Computed values

PBE0-D3(BJ)/SMD//B3LYP-D4 run on Si-Si bond-breaking attack of HF2⁻(aq) on the SiF3-SiH2SiH3 cluster model of silicon, 3 additional explicit H₂O, etchant at 1 mol L⁻¹, associative reaction path (remark: this method missed its lab check) finished: overall free-energy barrier ΔG‡ (25 °C, largest climb from the reactants or any earlier minimum) = 60.0 kJ mol⁻¹, log10(k_Eyring/s⁻¹) per bond at 25 °C with 1 mol/L etchant = 2.3
ωB97M-V/C-PCM//B3LYP-D4 run on the aqueous cleavage of the Si-O bond of Si((CH2)3NH2)(OH)2-OSiH3 (a cluster model of a low-k film or a silane's monolayer) by acid hydrolysis with H3O⁺, 3 further explicit waters, etchant at 1 mol/L, an alternative to the lowest path found, associative path (remark: this method missed its lab check) finished: overall free-energy barrier ΔG‡ (25 °C, largest climb from the reactants or any earlier minimum) = 101.8 kJ mol⁻¹
r²SCAN-D4/SMD//B3LYP-D4 run on reaction of the OH⁻ anion with Zn(OH)(H2O)2–SH (model compound for ZnS) that cleaves the Zn–S linkage in water, 3 additional explicit water molecules, 1 M etchant, hydrolysis (remark: this method missed its lab check; the metal has fewer neighbors than in many solids, so may react far more easily than its film; the metal may hold too few waters; ωB97M-V's barriers on metals are below measured ones) finished: overall free-energy barrier ΔG‡ (25 °C, largest climb from the reactants or any earlier minimum) = 61.1 kJ mol⁻¹, log10(k_Eyring/s⁻¹) per bond at 25 °C with 1 mol/L etchant = 2.1
PBE0-D3(BJ)/SMD//B3LYP-D4 run on Ge–O bond cleavage in Ge(OH)-OGeOH (a cluster model of GeO) by HF together with H3O⁺ in aqueous solution, with 3 extra waters treated explicitly, 1 mol L⁻¹ preassembled etchant, via an associative path other than the lowest path identified (remark: this method missed its lab check; rough, as a constrained structure stands in for a saddle) finished: overall free-energy barrier ΔG‡ (25 °C, largest climb from the reactants or any earlier minimum) = 30.8 kJ mol⁻¹
ωB97M-V/SMD//B3LYP-D4 run on GeHF2-SiH3 + H2O2 reaction in water (Ge–Si bond oxidation, cluster model of SiGe), stepwise oxidative pathway, 1 M etchant, 3 added explicit waters (remark: this method missed its lab check; ωB97M-V's barriers for Ge and SiGe are far above those from measured etch rates) finished: overall free-energy barrier ΔG‡ (25 °C, largest climb from the reactants or any earlier minimum) = 76.9 kJ mol⁻¹, log10(k_Eyring/s⁻¹) per bond at 25 °C with 1 mol/L etchant = -0.7, log10 k_Eyring (second order, per bond, k in L mol⁻¹ s⁻¹, dilute limit, 25 °C) = -0.7
LC-ωPBE-D3(BJ)/SMD//B3LYP-D4 run on reaction of the silicon oxynitride model cluster Si(NH2)(OH)2-OSiH3 with H3PO4 and H3O⁺ in water to break the Si–O bond, extra explicit H2O: 3, etchant: 1 mol/L, preassociated, mechanism: associative (remark: this method missed its lab check; B3LYP-D4 and ωB97M-V disagree, so the saddle may be misplaced) finished: overall free-energy barrier ΔG‡ (25 °C, largest climb from the reactants or any earlier minimum) = 44.7 kJ mol⁻¹, log10 of the reaction rate per bond in 1/s from the Eyring equation at 25 °C with the preassociated etchant complex at 1 M = 5.0
ωB97M-V/C-PCM//B3LYP-D4 run on the aqueous cleavage of the Al-N bond of Al(NH2)2(NH3)-NHAl(NH2)2(NH3) (a cluster model of AlN) by HF, 3 further explicit waters, etchant at 1 mol/L, a path on which the metal first binds the new group (remark: this method missed its lab check; the metal has fewer neighbors than in many solids, so may react far more easily than its film; the metal may hold too few waters; ωB97M-V's barriers on metals are below measured ones; forms with a further bridge, which can be much lower, were left out) finished: overall free-energy barrier ΔG‡ (25 °C, largest climb from the reactants or any earlier minimum) = 52.5 kJ mol⁻¹, log10(k_Eyring/s⁻¹) per bond at 25 °C with 1 mol/L etchant = 3.6
ωB97M-V/C-PCM//B3LYP-D4 run on the aqueous cleavage of the Hf-N bond of HfF3-NHHf(OH)3 (a cluster model of the oxidised surface of a nitride of Hf) by HF with H3O⁺, 3 further explicit waters, etchant at 1 mol/L, its parts already together, a path on which the metal first binds the new group (remark: this method missed its lab check; the metal has fewer neighbors than in many solids, so may react far more easily than its film; the metal may hold too few waters; ωB97M-V's barriers on metals are below measured ones; forms with a further bridge, which can be much lower, were left out) finished: overall free-energy barrier ΔG‡ (25 °C, largest climb from the reactants or any earlier minimum) = 40.1 kJ mol⁻¹, log10 of the reaction rate per bond in 1/s from the Eyring equation at 25 °C with the preassociated etchant complex at 1 M = 5.8
PBE0-D3(BJ)/SMD//B3LYP-D4 run on Ga–O bond cleavage in GaF2(H2O)-OGa(OH)2(H2O) (a cluster model of Ga2O3) by HF together with H3O⁺ in aqueous solution, etchant conc. 1 M, its parts pre-associated, 3 added explicit waters, alternate to the lowest path located, metal takes up the entering group first (remark: this method missed its lab check; the metal has fewer neighbors than in many solids, so may react far more easily than its film; the metal may hold too few waters; ωB97M-V's barriers on metals are below measured ones; forms with a further bridge, which can be much lower, were left out) finished: overall free-energy barrier ΔG‡ (25 °C, largest climb from the reactants or any earlier minimum) = 36.4 kJ mol⁻¹
ωB97M-V/SMD//B3LYP-D4 run on the aqueous cleavage of the Si-O bond of Si(CH3)(OH)2-OSi(OH)3 (a cluster model of a low-k organosilicate) by HF2⁻ with NH4⁺, 3 further explicit waters, etchant at 1 mol/L, its parts already together, associative path (remark: this method missed its lab check) finished: overall free-energy barrier ΔG‡ (25 °C, largest climb from the reactants or any earlier minimum) = 55.7 kJ mol⁻¹, log10 of the reaction rate per bond in 1/s from the Eyring equation at 25 °C with the preassociated etchant complex at 1 M = 3.0
PBE0-D3(BJ)/SMD//B3LYP-D4 run on attack of H3PO4(aq) that breaks the Si–N bond of SiF3-NHSiH3 (a cluster representing silicon nitride), 6 additional explicit H₂O, etchant at 1 mol L⁻¹, associative reaction path (remark: this method missed its lab check; ωB97M-V's Si-N barriers are far below those from measured etch rates) finished: overall free-energy barrier ΔG‡ (25 °C, largest climb from the reactants or any earlier minimum) = 40.9 kJ mol⁻¹, log10(k_Eyring/s⁻¹) per bond at 25 °C with 1 mol/L etchant = 5.6
ωB97M-V/C-PCM//B3LYP-D4 run on cleavage of the Ge-H bond of GeH(SiH3)2-H (a cluster model of SiGe) by OH⁻ with N(CH3)4⁺ in aqueous solution, microsolvated by 3 additional waters, 1 M etchant with its components preassociated, direct no-adduct channel other than the lowest identified (remark: this method missed its lab check; ωB97M-V's barriers for Ge and SiGe are far above those from measured etch rates) finished: overall free-energy barrier ΔG‡ (25 °C, largest climb from the reactants or any earlier minimum) = 131.3 kJ mol⁻¹